DFT results

According to r2SCAN+rVV10, cubic ZrO2 (110) on a Si (100) substrate has a shortest distance across of 1.69 Å and an interface dipole of -2.04 eV. According to r2SCAN+rVV10, Fm-3m PbS(111) on F-43m InP(111)B, fit 3 has a work of separation of 1.02 J/m², a shortest distance across of 2.65 Å and an interface dipole of -0.914 eV. At the r2SCAN+rVV10 level, I4/mmm TiH2(101) on Fdd2 Ag2O3(010) shows a shortest distance across of 1.68 Å and an interface dipole of -2.13 eV. At the r2SCAN+rVV10 with HSE06 band edges level, BaAg2 (112) on a Sr3BiN (110) substrate, coincidence cell 2 (remark: this method failed a lab check: a barrier's change between two metals on one substrate) shows an electron barrier of 0.273 eV. According to r2SCAN+rVV10, InS (100) on a BaSnO3 (100) substrate has a work of separation of 0.655 J/m², a shortest distance across of 2.22 Å and an interface dipole of 1.73 eV. At the r2SCAN+rVV10 level, Pbcn W2C(010) on C2/m MgV2O6(001) shows a shortest distance across of 1.86 Å. According to r2SCAN+rVV10 with HSE06 band edges, ZnTiO3 (0001) covered by Rh (001) has an electron barrier of 2.02 eV. At the r²SCAN level, the a-SiO2/a-HfO2 heterostructure with a ternary oxide interlayer of 75 cation% Zr and 25 cation% Na (remark: a learned potential made the glass) shows a threshold shift of -0.462 V, an added thickness of 2.40 Å and an energy per cation from its crystalline oxide of -0.113 eV. At the r2SCAN+rVV10 level, I41/a SrZnF4(112) on Pnma YF3(101) shows a work of separation of 1.01 J/m², a shortest distance across of 1.94 Å and an interface dipole of -0.179 eV. At the dielectric-dependent PBE0 level, a-BeO/GaN (remark: a learned potential made the glass) shows a calculated insulator gap of 8.34 eV. According to r2SCAN+rVV10, Fm-3m Ag(100) on Pnma SrZrO3(010) (remark: this method failed a lab check: work of separation) has a work of separation of 1.08 J/m². At the r2SCAN+rVV10 with HSE06 band edges level, a vertical LaOBr/MoS2 heterostructure of monolayers shows an electron barrier from the lower sheet into the upper of 1.80 eV. According to r2SCAN+rVV10 with HSE06 band edges, Ni(111) on CaF2(111) (fluorite structure) has an electron barrier of 3.59 eV. According to r²SCAN, the Ca/CdSe (0001) interface has an interface energy of -4.30 J/m². According to r2SCAN+rVV10, F-43m InAs(110) on I41/amd CaCrO4(101) has a work of separation of 0.335 J/m², a shortest distance across of 2.32 Å and an interface dipole of 1.18 eV. According to r2SCAN+rVV10, Os (0001) on a BaSe (100) substrate (remark: this method failed a lab check: work of separation) has a work of separation of 1.14 J/m². According to HSE06 + spin-orbit coupling, the Ge/Zn0.25Cd0.625Mg0.125S heterojunction on a (110) Ge substrate (remark: this method failed a lab check: barrier for electrons) has an electron barrier from the first layer into the second of -0.283 eV. According to r2SCAN+rVV10, ScGe (111) on a HoNiSb (110) substrate has a shortest distance across of 2.34 Å and an interface dipole of 0.555 eV. At the r2SCAN+rVV10 with HSE06 band edges level, CuAlSe2 (101) on tetragonal GeO2 (110) shows a valence offset (film less substrate) of 3.33 eV and a conduction offset (film less substrate) of 1.89 eV. At the r2SCAN+rVV10 level, hexagonal CdS (11-20) on a Ca2Sn (100) substrate shows a work of separation of 1.36 J/m², a shortest distance across of 2.66 Å and an interface dipole of 1.70 eV. According to r2SCAN+rVV10, Sn (100) on a SiGe (110) substrate has a shortest distance across of 2.62 Å and an interface dipole of -0.851 eV. According to r²SCAN, ScZr2In (No. 139) has a formation energy of -0.3 eV/atom. According to r2SCAN+rVV10, MgH2 (100) on a ZnSe2 (100) substrate has a work of separation of 0.663 J/m², a shortest distance across of 1.48 Å and an interface dipole of -0.718 eV. At the r2SCAN+rVV10 with HSE06 band edges level, BaAgP (10-10) on SrCaSi (101) shows a valence offset (film less substrate) of 0.220 eV and a conduction offset (film less substrate) of 0.114 eV. According to r2SCAN+rVV10, In (110) on a LuIr2 (100) substrate, coincidence cell 2 has a work of separation of 2.74 J/m², a shortest distance across of 2.64 Å and a contact potential of -0.812 eV. At the r2SCAN+rVV10 with HSE06 band edges level, NbGe2 (10-11) on a rhombohedral Al2O3 (01-12) substrate, coincidence cell 4 (remark: this method failed a lab check: a barrier's change between two metals on one substrate) shows an electron barrier of 3.85 eV and a hole barrier of 4.35 eV. According to r²SCAN, a (1 1 0)-oriented surface of HfZrN2 (No. 123) has a surface energy of 1.6 J/m2. At the HSE06 with r2SCAN's spin-orbit shift level, a vertical PtSeTe/W0.5Mo0.5Se2 heterostructure of monolayers shows a calculated lower sheet's gap of 1.76 eV and a calculated upper sheet's gap of 1.13 eV. At the r2SCAN+rVV10 with HSE06 band edges level, hexagonal NbN (10-10) on an In2O3 (110) substrate (remark: this method failed a lab check: a barrier's change between two metals on one substrate) shows an electron barrier of -0.339 eV and a hole barrier of 2.94 eV. According to r2SCAN+rVV10, GeS (100) on a cubic C (111) substrate has a shortest distance across of 1.91 Å. According to r2SCAN+rVV10 with HSE06 band edges, Fm-3m CaF2(110) on C2/m Al2O3(100) has a valence offset (film less substrate) of -2.63 eV and a conduction offset (film less substrate) of 0.223 eV. At the r2SCAN+rVV10 level, TiNiSn (110) on a Ge (110) substrate shows a work of separation of 3.30 J/m², a shortest distance across of 2.31 Å and an interface dipole of 0.0697 eV.